{"formula": "alpha-Na2MoO4", "xc": "HSE06", "computed direct band gap [eV]": 6.16, "calculated density [g/cm3]": 3.61, "decomposition energy (negative if stable) [meV/atom]": -107, "lab value": "optical gap 4.57 eV (absorption edge from [F(R)hv]^2 plot, UV-Vis diffuse reflectance), density 3.6 g/cm³ (cubic, H1_1 type)"}
{"formula": "La2GdN3", "sg": "P-3m1, no. 164", "xc": "r2SCAN", "computed direct band gap [eV]": 0.28}
{"formula": "Na2B3O", "sg": "I4/mmm, no. 139", "xc": "HSE06", "computed direct band gap [eV]": 2.41}
{"formula": "Li3DyS3", "sg": "P-31m, no. 162", "xc": "r2SCAN", "remark": "4f levels left out", "computed direct band gap [eV]": 3.42}
{"formula": "BeSiO3", "sg": "Ibam", "xc": "HSE06", "computed direct band gap [eV]": 7.70, "calculated density [g/cm3]": 2.66, "decomposition energy (negative if stable) [meV/atom]": 24}
{"formula": "Rb2MnF4", "sg": "I4/mmm", "xc": "HSE06", "computed direct band gap [eV]": 5.04}
{"formula": "Pb2BrClF2", "sg": "P4/nmm, no. 129", "case": "spin polarization neglected", "xc": "r2SCAN", "computed direct band gap [eV]": 3.21}
{"formula": "Cs5Co3O8", "sg": "I-4", "xc": "r2SCAN+U", "computed direct band gap [eV]": 1.48}
{"formula": "LiSrP", "sg": "P-6m2, no. 187", "xc": "HSE06", "computed direct band gap [eV]": 1.77, "calculated density [g/cm3]": 3.11}
{"formula": "Na2Mn(SO4)F2", "sg": "C2/c, no. 15", "xc": "r2SCAN", "computed direct band gap [eV]": 3.49}
{"formula": "Re2Te3S", "sg": "P-1, no. 2", "xc": "HSE06", "computed direct band gap [eV]": 1.21}
{"formula": "SrAuF", "sg": "P4/nmm, no. 129", "xc": "HSE06", "computed direct band gap [eV]": 1.06}